Computed values

crystal, case, method, remark, shortest edge length of the pseudo-cubic unit cell [Å], median of the three pseudocubic lattice parameters [Å], longest edge of the pseudocubic cell [Å]
"Hf0.5Zr0.5O2 in the tetragonal P42/nmc structure with Y replacing 6.25% of the cations, charge-balanced by vacancies on 1.56% of the O sites", "polar-phase (001) in-plane lattice, ε_∥ = -3%, this phase in its lowest-energy epitaxial orientation, single quasirandom Hf15Zr15Y2O63 supercell", LDA, not checked against measurements, 4.862, 5.051, 5.142
"tetragonal (P42/nmc) Hf0.5Zr0.5O2 with Al on 6.25% of the cation sites, compensating vacancies on 1.56% of the O sites and uncompensated vacancies on 3.12% of the O sites", "stress-free, one quasi-random Hf15Zr15Al2O61 cell", r2SCAN+rVV10, not checked against measurements, 5.038, 5.043, 5.165